{"formula": "an isolated pair of neutral V and Pt atoms", "case": "lowest electronic state found, relative to the separate atoms", "xc": "scalar-relativistic CCSD(T)", "remark": "not checked against measurements; lacks spin-orbit coupling, which matters here", "interaction energy (1 Å apart) [eV]": 142.5, "interaction energy (1.1 Å apart) [eV]": 86.03, "interaction energy (1.2 Å apart) [eV]": 51.42, "interaction energy (1.3 Å apart) [eV]": 29.54, "interaction energy (1.4 Å apart) [eV]": 16.05, "interaction energy (1.5 Å apart) [eV]": 7.759}
{"formula": "polar orthorhombic (space group No. 29) HfO2 with Zr on 25% of cation sites, the dopants arranged to fill adjacent cation planes normal to c in turn", "case": "mechanically free, Hf24Zr8O64 cell, homogeneous polarization reversal along the pathway through the tetragonal polymorph", "xc": "r²SCAN+rVV10", "volume per cation site (at the transition state) [Å³]": 33.31, "calculated band gap (at the transition state) [eV]": 5.03}